Simulation summary

The (10-12) surface of hcp Hf (P63/mmc) was studied in r2SCAN, where its surface energy γ equals 2.1 J/m².
Within r2SCAN+U with the gap of HSE06, with independent particles, A-site-ordered perovskite Cu3Fe4NdO12 is found to have a k (film, λ = 193 nm) of 1.01 and a refractive index n of the film at 193 nm of 1.02.
weberite-type Ba2O7U2 was studied in Boltzmann equation in r2SCAN+U, where its relative contribution of phonon coherences to the lattice thermal conductivity at room temperature (BTE, r2SCAN+U) equals 30.69 % and its r2SCAN+U average phonon linewidth-to-frequency ratio at room temperature equals 5.0 %.
Within r2SCAN, Heusler CeCu2In is found to have a crystal density of 8.28 g/cm^3, an energy relative to competing phases of 32 meV atom⁻¹, a cohesive energy of 3.83 eV per atom and a density of states at the Fermi energy of 0.82 per eV per atom.
Within r2SCAN+U+rVV10, Br8K2Mn3 (R-3m) is found to have a crystal density of 3.62 g/cm^3 and an energy relative to competing phases of 35 meV atom⁻¹.
GdAuTe2 (P-421m) was studied in Boltzmann equation in r2SCAN, where its average phonon broadening relative to mode frequency at room temperature from the BTE with the r2SCAN functional equals 35.92 %.
The (001) surface of HfTa5Mo6 (Immm) was studied in r2SCAN+rVV10, where its surface energy γ equals 3.0 J/m².
Within r2SCAN, with independent particles, N4Sc3Ta (P63/mmc) is found to have a k (film, λ = 365 nm) of 1.69 and a refractive index n of the film at 365 nm of 2.67.